Simulation summary

Ag2 Cd1 O4 Si1 in I4̄, no. 82; r2SCAN meta-GGA (remark: signs depend on the cell's orientation); piezoelectric stress coefficient e14: -0.09 C/m²; piezoelectric stress coefficient e15: -0.23 C/m²; piezoelectric stress coefficient e31: -0.66 C/m²; piezoelectric stress coefficient e36: 0.06 C/m²
Mo1 S6 Se2 W3 in P3m1, no. 156; r²SCAN+rVV10 and r²SCAN (remark: signs depend on the cell's orientation); piezoelectric stress coefficient e15: 0.00 C/m²; piezoelectric stress coefficient e22: 0.04 C/m²; piezoelectric stress coefficient e31: 0.00 C/m²; piezoelectric stress coefficient e33: 0.00 C/m²
Al1 B12 C2 in Cm, no. 8; r²SCAN and HSE06 (remark: signs depend on the cell's orientation); piezoelectric stress coefficient e31: 0.16 C/m²; piezoelectric stress coefficient e32: -0.17 C/m²; piezoelectric stress coefficient e33: -0.19 C/m²; piezoelectric stress coefficient e35: 0.54 C/m²
lithium beryllium silicate (Li₂BeSiO₄) in Pc, no. 7; r2SCAN meta-GGA (remark: signs depend on the cell's orientation); piezoelectric stress coefficient e11: 0.73 C/m²; piezoelectric stress coefficient e12: -0.31 C/m²; piezoelectric stress coefficient e13: -0.43 C/m²; piezoelectric stress coefficient e15: 0.14 C/m²; piezoelectric stress coefficient e24: -0.14 C/m²; piezoelectric stress coefficient e26: -0.25 C/m²
LAMOX (La₂Mo₂O₉) in P1, no. 1; r2SCAN meta-GGA (remark: signs depend on the cell's orientation); piezoelectric stress coefficient e31: 0.92 C/m²; piezoelectric stress coefficient e32: 0.33 C/m²; piezoelectric stress coefficient e33: 2.16 C/m²; piezoelectric stress coefficient e34: 0.50 C/m²; piezoelectric stress coefficient e35: 0.43 C/m²; piezoelectric stress coefficient e36: -0.17 C/m²
In2 S1 Se2 in I4₁md, no. 109; r²SCAN+rVV10 and r²SCAN (remark: signs depend on the cell's orientation); piezoelectric stress coefficient e15: -0.14 C/m²; piezoelectric stress coefficient e31: -0.16 C/m²; piezoelectric stress coefficient e33: 0.09 C/m²
Y2Ag2SeS3 in Cm; r2SCAN meta-GGA (remark: signs depend on the cell's orientation); piezoelectric stress coefficient e11: 0.13 C/m²; piezoelectric stress coefficient e12: -0.05 C/m²; piezoelectric stress coefficient e13: -0.03 C/m²; piezoelectric stress coefficient e15: -0.05 C/m²; piezoelectric stress coefficient e24: 0.14 C/m²; piezoelectric stress coefficient e26: -0.09 C/m²
Ba4GeSiS8 in Pmc21; r²SCAN+rVV10 and r²SCAN (remark: signs depend on the cell's orientation); piezoelectric stress coefficient e15: -0.01 C/m²; piezoelectric stress coefficient e24: 0.06 C/m²; piezoelectric stress coefficient e31: 0.01 C/m²; piezoelectric stress coefficient e32: -0.04 C/m²; piezoelectric stress coefficient e33: 0.04 C/m²
MgBeO2 in Pna21; r2SCAN meta-GGA (remark: signs depend on the cell's orientation); piezoelectric stress coefficient e15: -0.45 C/m²; piezoelectric stress coefficient e24: -0.34 C/m²; piezoelectric stress coefficient e31: -0.57 C/m²; piezoelectric stress coefficient e32: -0.79 C/m²; piezoelectric stress coefficient e33: 1.62 C/m²
Al2Se3 in Cc; r²SCAN+rVV10 and r²SCAN (remark: signs depend on the cell's orientation); piezoelectric stress coefficient e11: -0.19 C/m²; piezoelectric stress coefficient e12: 0.12 C/m²; piezoelectric stress coefficient e13: 0.03 C/m²; piezoelectric stress coefficient e15: -0.10 C/m²; piezoelectric stress coefficient e24: 0.00 C/m²; piezoelectric stress coefficient e26: 0.08 C/m²
PZT 50/50 (Pb₂ZrTiO₆) in P4mm, no. 99; r2SCAN meta-GGA (remark: signs depend on the cell's orientation); piezoelectric stress coefficient e15: 6.64 C/m²; piezoelectric stress coefficient e31: 0.94 C/m²; piezoelectric stress coefficient e33: 3.21 C/m²
ZnMnGa4S8 in C2; r²SCAN and HSE06 (remark: signs depend on the cell's orientation); piezoelectric stress coefficient e34: -0.10 C/m²; piezoelectric stress coefficient e36: 0.01 C/m²
strontium oxychloride (Sr₄OCl₆) in P6₃mc, no. 186; r²SCAN+rVV10 and r²SCAN (remark: signs depend on the cell's orientation); piezoelectric stress coefficient e15: 0.08 C/m²; piezoelectric stress coefficient e31: 0.07 C/m²; piezoelectric stress coefficient e33: -0.21 C/m²
tungsten ditelluride (WTe₂) in R3m, no. 160; r²SCAN+rVV10 and r²SCAN (remark: signs depend on the cell's orientation); piezoelectric stress coefficient e15: 0.04 C/m²; piezoelectric stress coefficient e22: -0.43 C/m²; piezoelectric stress coefficient e31: 0.00 C/m²; piezoelectric stress coefficient e33: 0.10 C/m²
magnesium gallium aluminum sulfide MgGaAlS₄ in I4̄, no. 82; r2SCAN meta-GGA (remark: signs depend on the cell's orientation); piezoelectric stress coefficient e14: -0.18 C/m²; piezoelectric stress coefficient e15: -0.05 C/m²; piezoelectric stress coefficient e31: -0.06 C/m²; piezoelectric stress coefficient e36: -0.27 C/m²
copper bismuth oxide (Bi₂CuO₄) in I4cm, no. 108; r²SCAN and HSE06 (remark: signs depend on the cell's orientation); piezoelectric stress coefficient e15: -0.37 C/m²; piezoelectric stress coefficient e31: -0.79 C/m²; piezoelectric stress coefficient e33: -0.52 C/m²